At the harmonic transition-state theory on r²SCAN+rVV10//rev-vdW-DF2 level, the reaction Br2* → 2 Br* on Mo/Si-terminated tetragonal MoSi2(110) (remark: the same calculation in rev-vdW-DF2 missed its lab check on barriers; no saddle, as the path falls straight to the products; a reactant or product has no intact minimum) shows a log10(k_rev/s⁻¹) at 300 °C, per site at unit coverages of 4.6.
At the harmonic transition-state theory on r²SCAN+rVV10//rev-vdW-DF2 level, loss of one H atom from adsorbed CH3CH to the surface, forming CH2CH* and H*, on Si-terminated WSi2(112) in the tetragonal phase (remark: the same calculation in rev-vdW-DF2 missed its lab check on barriers) shows a log10(k_rev/s⁻¹) at 300 °C, per site at unit coverages of 2.9.
According to harmonic transition-state theory on optB88-vdW//rev-vdW-DF2, splitting of SiH3SiH2* into co-products SiH3* and SiH2* on the (321) face of molybdenum (remark: the same calculation in rev-vdW-DF2 missed its lab check on barriers; the barrier may be far too high, as the path may not begin at the reactant's lowest pose) has a log10(k_rev/s⁻¹) at 300 °C, per site at unit coverages of -2.9.
At the harmonic transition-state theory on optB88-vdW//rev-vdW-DF2 level, splitting of Ru(PF2)2(PF3)* into co-products Ru(PF2)(PF3)* and PF2* on the (0001) face of ruthenium (remark: the same calculation in rev-vdW-DF2 missed its lab check on barriers) shows a log10(k_rev/s⁻¹) at 300 °C, per site at unit coverages of 8.0.